Compound	Symmetry	Method	Remark	Result
YMg2SnN	P4/mmm	DFT-r2SCAN	-	N(EF) 0.043 per eV per atom
Yb2Ag7	Cmcm	DFT-r2SCAN	metallic, and in good metals electrons carry most of the heat	Pugh's ratio B/G 2.60; P-wave velocity VP 3.43 km/s; transverse acoustic velocity 1.73 km/s; vm 1.94 km/s; Debye temp. 212 K; κL,min 0.52 W/mK
BaSrGdSbO6	No. 2	DFT-r2SCAN	-	effective hole mass along a direction tilted 13° from the normal to the b–c plane 1.0 m_e; hole mass mh at 13° off the b-axis 2.1 m_e; mh* (∥ c) 20 m_e
CdInO(AsO4)	No. 15	DFT-r2SCAN	-	CBM effective mass 0.30 m_e
HfPtZn	No. 63	DFT-r2SCAN	-	11 component of the elastic stiffness tensor in Voigt notation 260 GPa; 12 component of the elastic stiffness tensor in Voigt notation 147 GPa; 13 component of the elastic stiffness tensor in Voigt notation 111 GPa; 22 component of the elastic stiffness tensor in Voigt notation 216 GPa; 23 component of the elastic stiffness tensor in Voigt notation 147 GPa; 33 component of the elastic stiffness tensor in Voigt notation 265 GPa
Ca6Ni5O15	No. 5	r2SCAN+U	-	Bader partial charge averaged over Ca sites 1.61 e; Bader partial charge averaged over Ni sites 1.44 e; Bader partial charge averaged over O sites -1.13 e
V2Pd8Au	No. 12	DFT-r2SCAN	-	46 component of the elastic stiffness tensor in Voigt notation -3.5 GPa
AuAs2	No. 15	DFT-r2SCAN	-	shear modulus 22.6 GPa; modulus of elasticity 61.3 GPa; Poisson ratio 0.35; theoretical density 8.78 g/cm³; bulk modulus of elasticity 57.6 GPa; Ranganathan–Ostoja-Starzewski anisotropy index 2.6
Sc4Pd3Au2	No. 12	DFT-r2SCAN	-	CIELAB lightness L* 69; a* coordinate in CIELAB color space 7; CIE 1976 b* coordinate 4; C*ab 7
Ti2Nb4Si3C3	No. 15	DFT-r2SCAN	-	volume 13.5 Å3/atom
Nb3AuGa	P213	DFT-r2SCAN	-	4d orbital population per Nb atom (occupied states) 4.3; Nb 4d-band center vs. EF (occupied states) -1.93 eV; 5d orbital population per Au atom (occupied states) 9.4; Au 5d-band center vs. EF (occupied states) -5.93 eV; 4s orbital population per Ga atom (occupied states) 1.1; Ga 4s-band center vs. EF (occupied states) -7.56 eV
TiNi6In	No. 123	DFT-r2SCAN	-	Ti-site Vzz 0.50 ×10²¹ V/m²; EFG asymmetry (Ti) 0.00; magnitude of the Ti quadrupole coupling constant 3.01 MHz; max. NQR freq. (Ti) 0.646 MHz; In-site Vzz 1.29 ×10²¹ V/m²; EFG asymmetry (In) 0.00
CsRb2PbBr5	No. 71	r2SCAN+rVV10	-	5p orbital population per Cs atom (occupied states) 6.0; occupied Cs 5p band center relative to the valence band maximum -8.00 eV; 4p orbital population per Rb atom (occupied states) 6.0; occupied Rb 4p band center relative to the valence band maximum -10.19 eV; 6s orbital population per Pb atom (occupied states) 2.0; occupied Pb 6s band center relative to the valence band maximum -6.52 eV
Zr2Pt2Cu2InAl	P-4m2	DFT-r2SCAN	-	4d orbital population per Zr atom (occupied states) 3.2; Zr 4d-band center vs. EF (occupied states) -2.78 eV; 5d orbital population per Pt atom (occupied states) 8.9; Pt 5d-band center vs. EF (occupied states) -3.94 eV; 3d orbital population per Cu atom (occupied states) 9.7; Cu 3d-band center vs. EF (occupied states) -3.14 eV
Ra(BF4)2	No. 12	DFT-r2SCAN	-	electronic band gap at the r2SCAN level without SOC 9.03 eV
CsK2PtO2	Pnnm	r2SCAN+rVV10	-	Cs-site Vzz 16.6 ×10²¹ V/m²; EFG asymmetry (Cs) 0.24; magnitude of the Cs quadrupole coupling constant 1.38 MHz; max. NQR freq. (Cs) 0.293 MHz; K-site Vzz 3.59 ×10²¹ V/m²; EFG asymmetry (K) 0.24